Calculations on the gas-phase dissociative electron attachment e⁻ + AgS → Ag⁻ + S with CCSD(T)//ωB97X-D3(BJ) (remark: not checked against measurements) yield a thermochemical threshold energy at 0 K of 0.94 eV.
Calculations on the gas-phase dissociative electron attachment e⁻ + ScH(NHMe)2 → ScH(NHMe) + NHMe⁻ with ωB97M-V//ωB97X-D3(BJ) (remark: not checked against measurements) yield a thermochemical threshold energy at 0 K of 3.68 eV.
Calculations on the gas-phase dissociative ionization e⁻ + MoO2(acac) → MoO2 + acac⁺ (rearranged) + 2 e⁻ (acac: acetylacetonato) with B2GP-PLYP-D3(BJ)//ωB97X-D3(BJ) (remark: not checked against measurements) yield a thermochemical threshold energy at 0 K of 13.69 eV.
With r2SCAN-D4//ωB97X-D3(BJ), we obtain for the gas-phase dissociative ionization e⁻ + SnMe2(OH)2 → SnMe2(OH)⁺ + OH + 2 e⁻ (remark: not checked against measurements) a thermochemical threshold energy at 0 K of 10.58 eV.